Computed values

crystal & symmetry & case & functional & remark & result \\
\hline
Cu$_{3}$SSe$_{2}$ & P6$_{3}$/mmc, #194 & - & r2SCAN+rVV10 & - & formation energy from the elements -0.23 eV per atom \\
Y2Ge3Te6 & C2/m & - & DFT (r2SCAN) & - & ε$_{elec}$ from r2SCAN 14.11 \\
AlAu$_{2}$Fe$_{7}$ & Pmma, #51 & - & DFT (r2SCAN) & the magnetic order is undecided & net magnetization 1.88 Bohr magnetons per atom \\
Ce$_{24}$CsO$_{48}$ & C2/m, #12 & - & DFT (r2SCAN) & - & formation energy from the elements -3.65 eV per atom \\
MgN$_{2}$W & P-6m2, #187 & elements: metals & DFT (r2SCAN) & - & minimum site-exchange energy of two unlike atoms 5.67 eV \\
TeTh$_{3}$ & P4/nmm, #129 & - & DFT (r2SCAN) & - & atomic volume 32.5 Å³/atom \\
Ba$_{24}$I$_{29}$LiSb$_{6}$ & Cm, #8 & - & DFT (r2SCAN) & - & density ρ 4.12 g cm⁻³; E$_{compound}$ − E$_{competing}$ phases 35 meV atom⁻¹; cohesive energy E$_{c}$ 3.55 eV per atom \\
NiPd$_{5}$ & P4/mmm, #123 & H interstitial & DFT (r2SCAN) & - & H binding energy (one added atom) 0.15 eV; volume occupied by a single inserted H atom 4.9 Å3 \\
CaGe$_{3}$Mg & Pm-3n, #223 & (3 1 0) surface & DFT (r2SCAN) & perhaps lowered by a distortion & surface energy per unit area 0.42 J/m2 \\
Cu$_{3}$Ga$_{2}$IrO$_{6}$ & C2/m, #12 & - & DFT (r2SCAN) & - & atomic volume 11.3 Å³/atom \\
Ba2BiRuO6 & P63/mmc & - & hybrid DFT (HSE06) & - & calculated E$_{gap}$ 0.87 eV \\
Cl$_{4}$Rb$_{2}$Te & I4/mmm, #139 & - & derived from HSE06, and from the study of self-trapping (r2SCAN+rVV10, with the carrier's self-interaction removed) & - & calculated E$_{g}$ − STH level depth 1.69 eV \\